First-principles data

DD-PBE0 on HSE06 geometries predicts that a S–vacancy defect pair (S_O–V_O) in m-hafnia (charge +1, spin 1/2, on the O site with 3 Hf at a mean 2.08 Å and the O site with 3 Hf at a mean 2.08 Å, about C1 symmetry, nucleus: O with 4 Hf at 2.10 to 2.29 Å, 2.15 Å from the atom with the most spin) has an isotropic ¹⁷O hyperfine coupling a of -8.26 MHz, an axial ¹⁷O hyperfine coupling b (A∥ = a + 2b) of -4.04 MHz, a quadrupole coupling eQVzz/h of ¹⁷O of 0.80 MHz and a net spin on the atom (in its Voronoi cell) of 0.063 electrons.
r2SCAN gives substitutional P in niobium metal (Nb) (space group Im-3m) (remark: the same calculation in PBEsol missed its lab check) a relaxation volume of -7.2 Å³, a slope of the formation energy with tensile biaxial strain in the (110) plane of 36 meV/% and a slope of the formation energy with tensile strain under uniaxial stress along [100] of 24 meV/%.
r2SCAN+rVV10 predicts that the band of the antisymmetric C-H stretch of CH3 bonded to Si (2 modes per cell) at the reacting site after the step SiH3CH3(g) → SiH2CH3* + H* (at the two atoms of one dimer (bare Ge and bare Ge)) on clean Ge(001)-2×1 (2.6 nm² cell) (remark: the product may have lower forms) has a harmonic wavenumber of the band's lowest mode of 3092 cm-1 and a harmonic wavenumber of the band's highest mode of 3101 cm-1.
r2SCAN+rVV10 predicts that adsorbed CF4 on rutile SnO2(110) after fluorination to 4.7 terminal plus 4.7 bridging F per nm² (molecular adsorption, coverage 0.78 nm⁻²) has a shortest nonbonded distance from adsorbate F to surface Sn of 3.46 Å and a largest change in C-F bond length on adsorption of 0.011 Å.
r2SCAN predicts that a Ge–Mn defect pair (Ge_Ga–Mn_Ga) in wurtzite gallium(III) nitride (lowest formation energy configuration for each q) (remark: not checked against measurements) has a relaxation volume (charge +1, Fermi level at the valence band top) of 0.8 Å³, a relaxation volume (charge +1, Fermi level at the conduction band bottom) of 6.5 Å³, a slope of the formation energy with tensile biaxial strain in the (001) plane (charge +1, Fermi level at the valence band top) of -102 meV/%, a slope of the formation energy with tensile strain under uniaxial stress along [100] (charge +1, Fermi level at the valence band top, minimum over orientations) of -43 meV/% and a slope of the formation energy with tensile strain under uniaxial stress along [100] (charge +1, Fermi level at the valence band top, maximum over orientations) of -26 meV/%.
harmonic transition-state theory on optB88-vdW//rev-vdW-DF2 gives the reaction CHCHCCHC* → CHCCHC* + CH* on Ir(100) (remark: the same calculation in rev-vdW-DF2 missed its lab check on barriers) a log10 of the forward rate constant in s⁻¹ (200 °C) of -0.1, a log10 of the forward rate constant in s⁻¹ (300 °C) of 2.2, a log10 of the forward rate constant in s⁻¹ (400 °C) of 3.9 and a log10 of the backward rate constant in s⁻¹ (300 °C, per site at unit coverages) of -1.0.
r2SCAN gives Be incorporated on the Si sublattice in ruthenium monosilicide (RuSi) (space group Pm-3m) a Bader charge of Be of 1.57 e, a magnetic moment of Be of 0 μB, a relaxation volume of -4.5 Å³, a shortest Be-Ru distance of 2.54 Å and a shortest Be-Si distance of 2.85 Å.
r2SCAN-D4//ωB97X-D3(BJ) predicts that the gas-phase oxidative addition Cu(hfac) + H2O → CuH(hfac)(OH) (hfac: hexafluoroacetylacetonate) (remark: the same calculation in ωB97M-V missed its lab check on activation energies) has an activation enthalpy at 298 K (from separated reactants, singlet path) of 39.6 kJ/mol.
ωB97M-V/C-PCM//B3LYP-D4 gives the aqueous cleavage of the Si-O bond of Si(C(CH3)3)(CH3)2-OSiH3 (a cluster model of a silylated oxide or low-k film) by F⁻ (3 additional explicit water molecules, 1 M etchant, direct pathway without an adduct, not the lowest path found) (remark: this method missed its lab check) a Gibbs energy barrier at 25 °C (largest rise from the reactants or any minimum reached first) of 120.1 kJ/mol.
binary-encounter-Bethe (BEB) theory on G0W0 levels//ωB97X-D3(BJ) predicts that gaseous BCl2(NC4H8) (name: dichloro(pyrrolidino)borane) (remark: not checked against measurements) has a total electron-impact ionization cross section at 10 eV of 0.0454 Å², a total electron-impact ionization cross section at 12 eV of 0.443 Å², a total electron-impact ionization cross section at 15 eV of 2.63 Å², a total electron-impact ionization cross section at 20 eV of 7.44 Å², a total electron-impact ionization cross section at 30 eV of 14.5 Å² and a total electron-impact ionization cross section at 50 eV of 20.2 Å².
ωB97M-V/SMD//B3LYP-D4 with 12 explicit outer waters predicts that the aqueous equilibrium [Ge(HPO4)(OH)3]⁻ + H3PO4 + H2O ⇌ [Ge(H2PO4)2(OH)3(H2O)]⁻ (ligand, in any protonation state: phosphate) (remark: not checked against measurements, and ωB97M-V/SMD's mean absolute error on binding constants is 2.5 log units) has a log10 of the equilibrium constant at 25 °C of 5.5 and a standard Gibbs energy of reaction at 25 °C of -31.5 kJ/mol.
transition-state theory on r2SCAN+rVV10 predicts that the reaction Ta-O + HBr → Ta-Br + H-O of one molecule with one Ta-O bond in glassy Ta2O5 (single 2.01 Å bond picked for low TS energy, attacked Ta 5-fold coordinated by O, leaving O 3-fold coordinated by Ta with its other bonds at 100° and 141° to this one) (remark: not checked against measurements; a learned potential made the glass; the attacked bond doesn't fully break; no tunnelling or back reaction) has a log10 of the prefactor in s⁻¹ (including the zero-point term, 25 °C) of 13.4, a log10 of the prefactor in s⁻¹ (including the zero-point term, 400 °C) of 13.0 and a log10 of the prefactor in s⁻¹ (including the zero-point term, 900 °C) of 12.9.
r2SCAN molecular dynamics gives the Ga primary knock-on atom (PKA) in gallium antimonide (GaSb) (space group F-43m) (T = 0 K, N = 144 atoms, CN = 4 (Sb), PKA direction [1 1 0.17], 28° off the PKA→Sb bond vector, impact parameter b = 0.5 Å to Ga 4.3 Å ahead) (remark: not checked against measurements; from the kinematics of one head-on collision with a free atom) a minimum H ion energy to give the threshold recoil (for any lasting damage) of 203 eV, a minimum He ion energy to give the threshold recoil (for any lasting damage) of 55.5 eV, a minimum B ion energy to give the threshold recoil (for any lasting damage) of 24.5 eV, a minimum F ion energy to give the threshold recoil (for any lasting damage) of 16.9 eV, a minimum Ar ion energy to give the threshold recoil (for any lasting damage) of 12.3 eV and a minimum As ion energy to give the threshold recoil (for any lasting damage) of 11.4 eV.
PBEsol ΔSCF on r2SCAN+rVV10 geometries predicts that a Mg atom (in C7H9MgO3; bonded to C, and to 3 O of the surface) of the adsorbed product of the step O-Mg(EtCp)* + O3 → O-Mg(EtCpO3)* (earlier: Mg(EtCp)2 binds at O-H and loses EtCp as EtCpH) on α-cristobalite SiO2(101) with 4.9 single silanols per nm² (coverage 0.61 per nm²) (remark: not checked against measurements; the product may have lower forms) has a core-level Mg 2p3/2 binding-energy shift (relative to Mg bonded to 10 C in gaseous Mg(EtCp)2) of -0.27 eV.
RPBE ΔSCF on r2SCAN+rVV10 geometries gives a C atom (in C12H13Ru; bonded to H and 2 C, and to 2 Ru of the surface) of reacted (benzene)(1,3-cyclohexadiene)ruthenium (split into C12H13Ru (on Al and Ru) and H (on Ru)) on clean RuAl(110) (adsorbed at an areal density of 1.00/nm²) (remark: not checked against measurements; other products may be lower) a core-level C 1s binding-energy shift (relative to C bonded to H, 2 C and Ru in gaseous Ru(C6H6)(chd), a mean over 6 such atoms, after adding the adsorbate-free surface's work function) of -0.92 eV.
RPBE//rev-vdW-DF2 predicts that the reaction AlH3(N(CH3)3)* → AlH3* + N(CH3)3* on Al/Ir-terminated IrAl(110) precovered with 2.9 CH2CHCH2 per nm² (1.02 nm² surface supercell) (remark: a bond is so stretched that an adsorbate may be little more than its pieces; the barrier may be far too high, as the path may not begin at the reactant's lowest pose; only an estimate, as no saddle converged) has an activation barrier from the adsorbed reactant of 0.10 eV.